Computed values

When SrCaBrCl3 (space group R3m) is calculated with SCAN, the calculated bandgap energy is 5.4 eV.

We ran HSE06 on zinc blende ScN (110) (10.3-Å-thick slab) and found that its calculated bandgap energy is 2.4 eV. In experiments on bulk ScN (Fm-3m), the band gap is 0.9 eV.

We ran revTPSS on a (110) film of HgTe (about 12 Å thick) and found that its calculated bandgap energy is 0.5 eV.

When the (11-20) surface plane of SrCeO3 (strontium cerium oxide) (space group #156) (3.9-Å-thick slab) is calculated with HSE06, the calculated bandgap energy is 3.8 eV.